First-principles data

CaZnCl₄, two-dimensional (2D) nanosheet, ε_biax = +0.75% in plane | HSE06@PBE | valence band maximum below the vacuum level 8.96 eV
Ga₈Te₂Se₅S, two-dimensional (2D) nanosheet | HSE06@PBE (remark: doubtful) | valence band maximum below the vacuum level 5.97 eV
BiSbTe₃, two-dimensional (2D) nanosheet | r2SCAN meta-GGA (remark: doubtful) | valence band maximum below the vacuum level 5.30 eV
palladium ditelluride, two-dimensional (2D) nanosheet, ε_biax = -1% in plane | r2SCAN meta-GGA | valence band maximum below the vacuum level 5.31 eV
SnBiSbSe₄, two-dimensional (2D) nanosheet | HSE06@PBE (remark: doubtful) | valence band maximum below the vacuum level 5.51 eV
In₅GaTe₆, two-dimensional (2D) nanosheet | DFT (PBE) | valence band maximum below the vacuum level 5.43 eV
PtSe2, sheet, +2% uniaxial strain in its plane, at right angles to a shortest lattice vector | DFT-LDA | valence band maximum below the vacuum level 5.90 eV
MoSe2, sheet, -1% biaxial strain in its plane | HSE06@PBE | valence band maximum below the vacuum level 5.37 eV
GeBi₂STe₃, two-dimensional (2D) nanosheet, +1.5% in-plane uniaxial strain perpendicular to the shortest lattice vector | DFT-LDA (remark: doubtful) | valence band maximum below the vacuum level 5.52 eV
Ga₂BiSb₃Te₉, two-dimensional (2D) nanosheet | HSE06 hybrid DFT (remark: doubtful: the step to a band edge, which was taken from another method's bands, may not hold here) | valence band maximum below the vacuum level 5.26 eV
InSbTe₂Se, two-dimensional (2D) nanosheet | DFT (PBEsol) (remark: doubtful) | valence band maximum below the vacuum level 5.35 eV
ZrSn₂S₆, two-dimensional (2D) nanosheet | r2SCAN+rVV10 | valence band maximum below the vacuum level 6.92 eV
BiSb₃S₆, two-dimensional (2D) nanosheet | DFT-LDA | valence band maximum below the vacuum level 5.89 eV
antimony trisulfide, two-dimensional (2D) nanosheet, -0.8% uniaxial strain along the shortest lattice vector | DFT (PBE) | valence band maximum below the vacuum level 5.87 eV
Ge₂MoCrTe₆, two-dimensional (2D) nanosheet, +0.5% in-plane uniaxial strain perpendicular to the shortest lattice vector | rVV10 | valence band maximum below the vacuum level 5.13 eV
WMoO₆, two-dimensional (2D) nanosheet, +1% uniaxial strain along the shortest lattice vector | HSE06 hybrid DFT (remark: doubtful) | valence band maximum below the vacuum level 9.20 eV
VReS₄, two-dimensional (2D) nanosheet | DFT-LDA | valence band maximum below the vacuum level 5.93 eV
V2MoO8, sheet, +1% uniaxial strain along a shortest lattice vector | HSE06 hybrid DFT (remark: doubtful) | valence band maximum below the vacuum level 9.38 eV
Hf₄Se₄TeS₃, two-dimensional (2D) nanosheet | HSE06 hybrid DFT (remark: doubtful) | valence band maximum below the vacuum level 5.93 eV
HfSSe, two-dimensional (2D) nanosheet, ε_biax = +1% in plane | HSE06@PBE | valence band maximum below the vacuum level 6.40 eV
InGaSe₂, two-dimensional (2D) nanosheet | DFT-LDA (remark: doubtful) | valence band maximum below the vacuum level 6.14 eV
MoSSe, two-dimensional (2D) nanosheet, ε_biax = +1.2% in plane | HSE06@PBE | valence band maximum below the vacuum level 5.74 eV
CaCdCl₄, two-dimensional (2D) nanosheet, +3% in-plane uniaxial strain perpendicular to the shortest lattice vector | RPBE | valence band maximum below the vacuum level 7.99 eV
Sn₂PtS₂Se₄, two-dimensional (2D) nanosheet, ε_biax = +3.2% in plane | DFT (PBEsol) (remark: doubtful) | valence band maximum below the vacuum level 5.97 eV
Sn₃S₄Se₂, two-dimensional (2D) nanosheet | r2SCAN+rVV10 (remark: doubtful) | valence band maximum below the vacuum level 6.43 eV
Zn₂PBr, two-dimensional (2D) nanosheet, -0.75% uniaxial strain along the shortest lattice vector | r2SCAN+D3(BJ) (remark: doubtful) | valence band maximum below the vacuum level 4.28 eV
Sn₂Ge₂Se₅S₃, two-dimensional (2D) nanosheet | DFT (PBEsol) (remark: doubtful) | valence band maximum below the vacuum level 6.00 eV
AlGa₅Se₆, two-dimensional (2D) nanosheet, ε_biax = +0.75% in plane | DFT (PBE) (remark: doubtful) | valence band maximum below the vacuum level 5.73 eV
tin monoxide, two-dimensional (2D) nanosheet | rSCAN | valence band maximum below the vacuum level 5.86 eV
gallium telluride, two-dimensional (2D) nanosheet | DFT-LDA | valence band maximum below the vacuum level 5.52 eV
tungsten ditelluride, two-dimensional (2D) nanosheet | DFT (PBEsol) | valence band maximum below the vacuum level 4.71 eV
MoW₃S₂Se₆, two-dimensional (2D) nanosheet | DFT (PBE) (remark: doubtful) | valence band maximum below the vacuum level 5.40 eV